Calculated properties

Calculations on MgInAlO4 (Imma) (-2.25% biaxial strain in the (001) plane, other dimensions held) with r2SCAN yield a computed smallest direct gap of 3.696 eV.